{"formula": "WCl₆ on unpassivated, bare Cu(111)", "case": "coverage 1.14 per nm², intact", "xc": "rev-vdW-DF2", "shortest bond from adsorbate Cl to surface Cu [Å]": 2.35}